Simulation summary

DFT-r2SCAN predicts that the point defect Mo_Mn (next to 4 Co and 4 Mn) in XA-type CoGaMn₂ (1 out of 16) (remark: doubtful) has a substitution energy E_sub of 0.65 eV.
BEEF-vdW gives the point defect Pb_Sb in BaRh₂Sb in R3̄m, no. 166 (1 out of 8) (remark: doubtful: it includes the strain energy of another functional's geometry) a substitution energy E_sub of 1.28 eV.
DFT-PBEsol gives the point defect Sr_Cd in zinc-blende CdS (1 out of 16) a substitution energy E_sub of -2.23 eV.
PET-OMat-S+D3(BJ) (machine-learned potential) gives the point defect S_Se (site 2 of 4) in BiSb₃Se₄Te₂ in Cm, no. 8 (1 out of 12) a substitution energy E_sub of -0.02 eV.
DFT-PBEsol gives the point defect W_Ta in Mo₃Ta in P4/nmm, no. 129 (1 out of 8) a substitution energy E_sub of 0.49 eV.
SCAN+rVV10 predicts that the point defect S_O (1-fold site) in F₃O₄PSn₃ in P1, no. 1 (1 out of 12) (remark: doubtful: it includes the strain energy of another functional's geometry) has a substitution energy E_sub of 3.29 eV.
DFT-HSE06 predicts that the point defect Cu_Ir in IrSnY in Pnma, no. 62 (1 out of 8) has a substitution energy E_sub of 1.08 eV.
SevenNet-l3i5 (machine-learned potential) gives the point defect P_O (site 1 of 3) in O₃Sr₂Zn in Pnma, no. 62 (1 out of 24) a substitution energy E_sub of 4.17 eV.
DFT-HSE06 predicts that the point defect Li_Ni in Ni₃Pt in P6₃/mmc, no. 194 (1 out of 18) (remark: doubtful: it includes the strain energy of another functional's geometry) has a substitution energy E_sub of -0.28 eV.
DFT-PBEsol predicts that the point defect P_Mg in LiNbO3-type MgO₃Ti (1 out of 8) has a substitution energy E_sub of 5.42 eV.
DFT-r2SCAN predicts that the point defect Si_Ge in GaGeMn in P4/nmm, no. 129 (1 out of 8) (remark: doubtful: the cells may be in different spin or electronic states, so their differences needn't come from the stated change) has a substitution energy E_sub of -0.01 eV.
PET-MAD-S 1.6 (machine-learned potential) predicts that the point defect Ga_Al in AlGeY in I4/mmm, no. 139 (1 out of 10) has a substitution energy E_sub of 0.10 eV.
DFT-PBEsol gives the point defect Hf_Ti in Nb₅Ti in C2/m, no. 12 (1 out of 4) a substitution energy E_sub of 0.16 eV.
DFT-PBEsol predicts that the point defect P_S in Hg₄SSe₃ in P3m1, no. 156 (1 out of 4) has a substitution energy E_sub of 1.08 eV.
DFT-PBEsol gives the point defect Ge_V in O₅TaV in P4/nmm, no. 129 (1 out of 4) a substitution energy E_sub of 4.37 eV.
PET-OMAD-S (machine-learned potential) gives Mg substituting for Hf (4-fold site) in Hf3Si2 in P4/mbm (1 in 24) a substitution energy E_sub of 0.98 eV.
DFT-HSE06 predicts that the point defect Br_Se in NSeTi₃ in Cmcm, no. 63 (1 out of 6) has a substitution energy E_sub of 2.43 eV.
r2SCAN+D3(BJ)-ATM gives the point defect Ta_Ti (site 2 of 2) in O₈Sr₂Ti₃ in C2/m, no. 12 (1 out of 6) (remark: doubtful: it includes the strain energy of another functional's geometry) a substitution energy E_sub of 1.14 eV.
DFT (LDA) gives the point defect As_Sb (site 1 of 3) in SbTe in P3̄m1, no. 164 (1 out of 24) (remark: doubtful: it includes the strain energy of another functional's geometry) a substitution energy E_sub of 0.38 eV.
DFT-r2SCAN gives the point defect Ni_Ti in Au₄Ti in C2/m, no. 12 (1 out of 6) a substitution energy E_sub of 1.94 eV.
BEEF-vdW predicts that the point defect Tl_Hg in AgGaHg₂Te₄ in I4̄2m, no. 121 (1 out of 8) (remark: doubtful: it includes the strain energy of another functional's geometry) has a substitution energy E_sub of 0.14 eV.
DFT (LDA) predicts that the point defect Sb_Te in MnPd₂Te₄ in I4₁/amd, no. 141 (1 out of 16) (remark: doubtful: it includes the strain energy of another functional's geometry) has a substitution energy E_sub of 0.24 eV.
rev-vdW-DF2 gives the point defect Zn_In in In₃Rh₂Sc₃ in P6̄2m, no. 189 (1 out of 9) (remark: doubtful: it includes the strain energy of another functional's geometry) a substitution energy E_sub of 0.28 eV.
PET-MAD-S 1.6 (machine-learned potential) predicts that the point defect S_Te in PtTe in R3̄m, no. 166 (1 out of 14) (remark: doubtful: it includes the strain energy of another functional's geometry) has a substitution energy E_sub of 0.21 eV.
r2SCAN+SOC gives the point defect Sr_La in In₆LaY in P4/mmm, no. 123 (1 out of 4) a substitution energy E_sub of 0.89 eV.
r2SCAN+SOC gives the point defect Sb_Sn (site 1 of 2) in CdSn₃Te₄ in P4/mmm, no. 123 (1 out of 12) (remark: doubtful: it includes the strain energy of another functional's geometry) a substitution energy E_sub of 0.74 eV.
DFT-PBEsol gives the point defect C_Se (6-fold site) in Se₄Ti₃ in P6₃/m, no. 176 (1 out of 16) a substitution energy E_sub of 2.41 eV.
DFT-HSE06 gives the point defect P_S in Pb₇S₂Se₅ in C2/m, no. 12 (1 out of 6) (remark: doubtful: it includes the strain energy of another functional's geometry) a substitution energy E_sub of 1.99 eV.
r2SCAN-L gives the point defect Re_Mo (site 1 of 2) in delta3-MoN (1 out of 16) a substitution energy E_sub of 1.46 eV.
r2SCAN+SOC gives the point defect P_Se in Sb₂SeY₃ in P3̄m1, no. 164 (1 out of 4) (remark: doubtful: it includes the strain energy of another functional's geometry) a substitution energy E_sub of 0.23 eV.
mBEEF gives the point defect W_Sc in IrRuScZr in F4̄3m, no. 216 (1 out of 8) (remark: doubtful: it includes the strain energy of another functional's geometry) a substitution energy E_sub of 3.39 eV.
MS-B86bl gives Hf substituting for Ti (12-fold site) in Ti6Ga2P in P-62m (1 in 18) (remark: doubtful: it includes the strain energy of another functional's geometry) a substitution energy E_sub of 0.39 eV.